Calculated properties

transition-state theory on r2SCAN+rVV10 run on methylated amorphous SiO2 (a model of SiOCH), with 2.8 Si-CH3 and 1.4 OH per nm², reaction O-H* + Mo(cht)(CO)3 → O-Mo(CO)3(cht·H)* (Mo(cht)(CO)3 = tricarbonyl(cycloheptatriene)molybdenum), 1.45 nm² cell, gas at 10 Pa (remark: this method missed its lab check on sticking probabilities; a lower path may exist; a structure isn't fully relaxed; one patch of a glass that a learned potential made; the slab may have a lower form) finished: Arrhenius activation energy of the reaction from the adsorbed state (250 °C) = 0.75 eV, log10 of the prefactor of the reaction from the adsorbed state in s⁻¹ (250 °C) = 11.9, log10 of the rate constant of the reaction from the adsorbed state in s⁻¹ (250 °C) = 4.7, log10 of the reverse rate constant in s⁻¹ (250 °C) = 7.0, log10 of the forward rate per site in s⁻¹, ignoring the reverse reaction (250 °C) = -2.8